Computed values

Compound & Symmetry & System & Method & Remark & avg. 1NN radial relaxation around the defect (+ outward, − inward) [Å] & max. displacement of host atoms [Å] \\
\hline
orthorhombic In2Al5Sb7 & Imm2 & neutral vacant antimony site (Va_{Sb}) (site 1 of 4), simulation box of 28 atoms & DFT (PBEsol) & - & -0.314 & 0.723 \\
orthorhombic SnSb3 & Pmm2 & neutral vacant antimony site (Va_{Sb}) (next to 6 Sb), simulation box of 32 atoms & r2SCAN meta-GGA & - & -0.172 & 0.514 \\
monoclinic dicesium uranyl tetrachloride (Cs2UO2Cl4) & C2/m & neutral vacant uranium site (Va_{U}), simulation box of 36 atoms & DFT (PBEsol) & - & -1.523 & 1.619 \\
orthorhombic PuCo2Si2 & Fmmm & neutral vacant silicon site (Va_{Si}), simulation box of 30 atoms & DFT (PBEsol) & - & -0.060 & 0.108 \\
orthorhombic ordered Hf0.5Ti0.5W7 & Cmmm & neutral vacant tungsten site (Va_{W}) (site 5 of 6), simulation box of 32 atoms & r2SCAN meta-GGA & - & -0.033 & 0.040 \\
HfPd5Zn & P4/mmm & neutral Zn-on-Hf antisite, 28-atom cell & r2SCAN meta-GGA & - & -0.033 & 0.076 \\
YbCuAl2 & C2/m & neutral Al-on-Yb antisite (20-fold site), 36-atom cell & DFT (PBEsol) & - & -0.080 & 0.414 \\
orthorhombic Ba2Pt3PdGa4 & C222 & neutral palladium-on-gallium antisite defect (Pd_{Ga}) (site 1 of 3), simulation box of 30 atoms & r2SCAN meta-GGA & - & 0.139 & 0.140 \\
monoclinic Li4NbFe3O12 & P2 & neutral vacant lithium site (Va_{Li}) (site 4 of 4), simulation box of 40 atoms & DFT (PBEsol) & not the ground state & 0.022 & 0.172 \\
hexagonal FrNiBr3 & P63/mmc & neutral vacant francium site (Va_{Fr}), simulation box of 30 atoms & r2SCAN meta-GGA & - & 0.025 & 0.048 \\
monoclinic ordered Hg0.375Zn0.625Te & Cm & neutral vacant tellurium site (Va_{Te}) (site 3 of 6), simulation box of 32 atoms & r2SCAN meta-GGA & - & 0.013 & 1.457 \\
MnS2O6F2 & P-3 & neutral F vacancy, 33-atom cell & r²SCAN+rVV10 & - & -0.134 & 0.134 \\
clausthalite (lead selenide) & - & neutral vacant selenium site (Va_{Se}), simulation box of 32 atoms & r2SCAN meta-GGA & - & -0.080 & 0.080 \\
rhombohedral SrLaPSe & R3m & neutral strontium-on-lanthanum antisite defect (Sr_{La}), simulation box of 28 atoms & r2SCAN meta-GGA & - & 0.073 & 0.090 \\
tetragonal TiTa2Nb3Ru6 & I4mm & neutral vacant tantalum site (Va_{Ta}) (next to 1 Nb, 8 Ru, 4 Ta and 1 Ti), simulation box of 24 atoms & r2SCAN meta-GGA & - & -0.007 & 0.133 \\
tetragonal Pt4Pd3Al & I4/mmm & neutral vacant palladium site (Va_{Pd}) (next to 4 Al and 8 Pt), simulation box of 32 atoms & r2SCAN meta-GGA & - & -0.074 & 0.083 \\
Ga6Al2P3As5 & Pm & neutral Ga-on-Al antisite (site 1 of 2), 32-atom cell & r2SCAN meta-GGA & - & 0.000 & 0.005 \\
tetragonal ordered Ba0.5Sr0.25Ca0.25 & P4mm & neutral barium-on-strontium antisite defect (Ba_{Sr}), simulation box of 32 atoms & r2SCAN meta-GGA & - & 0.022 & 0.036 \\
Zr3TiIn3Se8 & R-3m & neutral Zr vacancy, 30-atom cell & DFT (PBEsol) & - & -0.135 & 0.637 \\
trigonal ordered Zr0.25Ti0.75Sb0.5P0.5 & P3m1 & neutral zirconium-on-antimony antisite defect (Zr_{Sb}) (next to 3 Ti and 3 Zr), simulation box of 32 atoms & r2SCAN meta-GGA & - & 0.094 & 0.178 \\
triclinic Cs3SnPSe7 & P-1 & neutral vacant selenium site (Va_{Se}) (site 4 of 7), simulation box of 24 atoms & DFT (PBEsol) & - & -0.192 & 0.503 \\
trigonal Nb3V2C2N3 & P3m1 & neutral vacant nitrogen site (Va_{N}) (next to 3 Nb and 3 V), simulation box of 40 atoms & r2SCAN meta-GGA & - & 0.044 & 0.114 \\
hexagonal SrRh6Ge3Si & P-6m2 & neutral vacant germanium site (Va_{Ge}), simulation box of 33 atoms & r2SCAN meta-GGA & - & 0.036 & 0.143 \\
orthorhombic SrAg5Se4 & Immm & neutral vacant selenium site (Va_{Se}) (4-fold site), simulation box of 30 atoms & DFT (PBEsol) & - & 0.000 & 0.865 \\
orthorhombic Pt2NiCu5 & Pbam & neutral vacant copper site (Va_{Cu}) (site 2 of 3), simulation box of 32 atoms & r2SCAN meta-GGA & - & -0.025 & 0.080 \\
Mn5B3 & Fmmm & neutral B vacancy (10-fold site), 32-atom cell & r2SCAN meta-GGA & - & 0.017 & 0.073 \\
orthorhombic CoPt3Cu2 & Pmm2 & neutral cobalt-on-platinum antisite defect (Co_{Pt}) (next to 4 Co, 1 Cu and 7 Pt), simulation box of 36 atoms & r2SCAN meta-GGA & - & -0.063 & 0.133 \\
tetragonal Sr2MgAg4Ga3 & P-4m2 & neutral magnesium-on-silver antisite defect (Mg_{Ag}) (site 1 of 3), simulation box of 30 atoms & r2SCAN meta-GGA & - & 0.086 & 0.118 \\
tetragonal SrAgAl6 & P4/mmm & neutral vacant aluminum site (Va_{Al}) (5-fold site), simulation box of 32 atoms & r2SCAN meta-GGA & - & -0.142 & 0.166 \\
tetragonal Ni4AuAl3 & P4/mmm & neutral vacant gold site (Va_{Au}), simulation box of 32 atoms & r2SCAN meta-GGA & - & -0.054 & 0.068 \\
monoclinic ordered Ga0.5Al0.5BP2 & Cm & neutral vacant phosphorus site (Va_{P}) (site 3 of 4), simulation box of 32 atoms & r2SCAN meta-GGA & - & 0.214 & 1.735 \\
trigonal InGa2AsSb2 & P3m1 & neutral arsenic-on-gallium antisite defect (As_{Ga}) (next to 4 Sb), simulation box of 24 atoms & r2SCAN meta-GGA & - & 0.110 & 0.155 \\